DFT results

According to DFT-PBEsol, tetragonal SrCuSi (space group #129) (on the lattice of SrIrSi) has a resistivity at 300 K of 43 μΩ cm.
According to hybrid DFT (HSE06), tetragonal Mg2ZnCdO4 (space group #82) has a volume of 13 Å³ per atom.